DFT results

PET-OMat-S (machine-learned potential) predicts that SrCdAlSi2 in P3m1, no. 156 has an enthalpy of formation of -0.12 eV per atom. r2SCAN meta-GGA predicts that Hg7SeSTe5 in Cm, no. 8 (remark: doubtful) has an enthalpy of formation of -0.19 eV per atom. PBE+D3(BJ) gives K8Sb5P in Cm, no. 8 an enthalpy of formation of -0.42 eV per atom. SevenNet-0 (machine-learned potential) gives NbSb3O10 in Cm, no. 8 an enthalpy of formation of -1.56 eV per atom. PET-OMAD-S (machine-learned potential) predicts that MoSn2 in P6222, no. 180 has an enthalpy of formation of 0.10 eV per atom. optB88-vdW gives Nb3Te4 in P63/m, no. 176 (remark: doubtful: it includes the strain energy of another functional's geometry) an enthalpy of formation of -0.37 eV per atom. DFT-LDA gives ScAl2N3 in Cm, no. 8 an enthalpy of formation of -1.76 eV per atom. MACE-MPA-0 (machine-learned potential) gives SnSi5 in Pm, no. 6 an enthalpy of formation of 0.09 eV per atom. DFT (PBEsol) gives In2GaAlSbAs3 in Cm, no. 8 an enthalpy of formation of -0.18 eV per atom. DFT (PBEsol) predicts that ScSi2TaO8 in I-4m2, no. 119 (remark: doubtful: it includes the strain energy of another functional's geometry) has an enthalpy of formation of -3.05 eV per atom. PET-MAD-S 1.6 (machine-learned potential) predicts that K3Au3Sb2 in R-3m, no. 166 has an enthalpy of formation of -0.55 eV per atom. MACE-MPA-0 (machine-learned potential) gives PtCu5 in Cmmm an enthalpy of formation of -0.09 eV per atom.